Simulation summary

Sn₄AsI₂Br₃ in C2/m by HSE06 => avg. distance from I to its 3 NNs 3.142 angstrom, avg. distance from Br to its 3 NNs 3.068 angstrom
C15 LaNi₂ by PBEsol => calculated band gap 0.00 eV [measured: LaNi2 (phase not stated): band gap 0 eV (a metal, no gap)]
Sn₃GeO₄ in Pm by rVV10 (remark: without LO-TO splitting) => top zone-centre optical mode 577 cm^-1
CuInO2 in R-3m, on the lattice of CuTlO2 by r2SCAN => mean NN distance 1.969 angstrom, average of the 6 shortest interatomic distances from the In site 2.264 angstrom